DFT results

Within rev-vdW-DF2, TiCpNCl3 adsorbed on N/Ti-terminated TiN(100) is found to have a shortest adsorbate-surface Ti-Ti bond length of 3.19 angstrom, a minimum adsorbate–surface Cl–Ti distance of 2.47 angstrom, a minimum adsorbate–surface N–Ti distance of 1.81 angstrom, a d_max(Ti-C) within the adsorbate of 2.48 angstrom, a longest intra-adsorbate C-C bond length of 1.42 angstrom and a d_max(Ti-Cl) within the adsorbate of 2.66 angstrom. Fe_Cd at the (0001) I2 stacking fault in hexagonal CdSe (#186) (net charge +1 e) was studied in HSE06 on r2SCAN geometries (remark: not checked against measurements), where its dopant segregation energy at the site closest to the fault plane, taken from the side of the polar fault with the lower dopant energy, negative values meaning segregation is favored equals 0.030 eV and its dopant segregation energy at the most favorable site near the fault, taken from the side of the polar fault with the lower dopant energy, negative values meaning segregation is favored equals 0.006 eV.